First-principles data

reaction cyclo[CH(Si)CHCHCHCH]* → (Cp)* + Si* on Si-terminated NbSi2(10-12) by optB88-vdW//rev-vdW-DF2 (remark: the same calculation in rev-vdW-DF2 missed its lab check; the barrier may be too low, as DFT didn't follow the whole path) => transition-state energy relative to the adsorbed reactant 1.02 eV
zinc-blende GeSi, interstitial Zn atom (Zn_i), ordered approximant, 1×10²⁶ neutral defects/m³ by PBEsol (partly with r2SCAN force constants) + T-matrix and Boltzmann transport (remark: the same calculation in r2SCAN missed its lab check; from a small supercell, whose images affect the defect strongly; the real, disordered material conducts heat much less well) => κph at 300 K for a 20 nm phonon-boundary scattering length 7.37 W/(m·K), κph at 300 K for a 100 nm phonon-boundary scattering length 14.6 W/(m·K), κph at 300 K for a 1000 nm phonon-boundary scattering length 25.5 W/(m·K)
a-InGaZnO (In:Ga:Zn = 3:1:2), O atom (bonded to 1 Ga and 3 Zn; 3.08 Å from the defect) at interstitial H (charge -1; as H on metal; nearest metals Zn at 1.7 Å, Ga at 1.8 Å, In at 2.6 Å, Ga at 3.2 Å and Zn at 3.2 Å) by DFT-r2SCAN (remark: such values missed their lab check; a learned potential made the glass; usually not the lowest form at this charge) => C_Q(¹⁷O) -2.65 MHz, quadrupole asymmetry parameter η 0.23
amorphous InGaZnO4, Ga atom (bonded to 4 O and 1 H; to 4 O without the defect; 1.95 Å from the defect) at interstitial H (charge -1; as H on metal; nearest metals In at 1.9 Å, Ga at 2.0 Å, Zn at 2.6 Å, Ga at 3.1 Å and Zn at 3.4 Å) by HSE06 on r2SCAN geometries (remark: such values missed their lab check; a learned potential made the glass; usually not the lowest form at this charge) => NQCC C_Q for Ga-71 12.4 MHz